{"compound": "La₂MgSn₂", "space_group": "P4/mbm", "system": "recoil-free γ-ray resonance absorption by tin-119", "method": "r2SCAN", "isomer shift against CaSnO3 or SnO2 (Sn) [mm/s]": 1.91, "quadrupole splitting (Sn) [mm/s]": 1.48, "field gradient Vzz (Sn) [×10²¹ V/m²]": -15.8, "field gradient's asymmetry (Sn)": 0.90}
{"compound": "Cu₂PdSn", "space_group": "Pmmn", "system": "recoil-free γ-ray resonance absorption by tin-119", "method": "r2SCAN", "isomer shift against CaSnO3 or SnO2 (Sn) [mm/s]": 1.54, "quadrupole splitting (Sn) [mm/s]": -0.32, "field gradient Vzz (Sn) [×10²¹ V/m²]": 3.72, "field gradient's asymmetry (Sn)": 0.57}
{"compound": "Zr₆SnBi", "space_group": "Pm3̄", "system": "recoil-free γ-ray resonance absorption by tin-119", "method": "r2SCAN", "isomer shift against CaSnO3 or SnO2 (Sn) [mm/s]": 1.49, "quadrupole splitting (Sn) [mm/s]": 0.00}
{"compound": "BeCdSn2As4", "space_group": "I-42m", "system": "119Sn Mössbauer spectrum", "method": "r2SCAN+rVV10", "isomer shift against CaSnO3 or SnO2 (Sn) [mm/s]": 1.81, "quadrupole splitting (Sn) [mm/s]": 0.03, "field gradient Vzz (Sn) [×10²¹ V/m²]": -0.39, "field gradient's asymmetry (Sn)": 0.00}
{"compound": "C10H26O6P2Sn", "space_group": "P-1", "system": "119Sn Mössbauer spectrum", "method": "r2SCAN+rVV10", "isomer shift against CaSnO3 or SnO2 (Sn) [mm/s]": 1.42, "quadrupole splitting (Sn) [mm/s]": 4.72, "field gradient Vzz (Sn) [×10²¹ V/m²]": -57.0, "field gradient's asymmetry (Sn)": 0.03}
{"compound": "SrAl₂SnSi", "space_group": "P3m1", "system": "recoil-free γ-ray resonance absorption by tin-119", "method": "r2SCAN", "isomer shift against CaSnO3 or SnO2 (Sn) [mm/s]": 1.86, "quadrupole splitting (Sn) [mm/s]": -0.14, "field gradient Vzz (Sn) [×10²¹ V/m²]": 1.71, "field gradient's asymmetry (Sn)": 0.00}
{"compound": "TiSn", "space_group": "Pnma", "system": "recoil-free γ-ray resonance absorption by tin-119", "method": "r2SCAN", "isomer shift against CaSnO3 or SnO2 (Sn) [mm/s]": 1.80, "quadrupole splitting (Sn) [mm/s]": -0.73, "field gradient Vzz (Sn) [×10²¹ V/m²]": 8.71, "field gradient's asymmetry (Sn)": 0.21}
{"compound": "SnGe2Br6", "space_group": "P-3m1", "system": "119Sn Mössbauer spectrum", "method": "r2SCAN+rVV10", "isomer shift against CaSnO3 or SnO2 (Sn) [mm/s]": 4.26, "quadrupole splitting (Sn) [mm/s]": 0.00, "field gradient Vzz (Sn) [×10²¹ V/m²]": 0.012, "field gradient's asymmetry (Sn)": 0.00}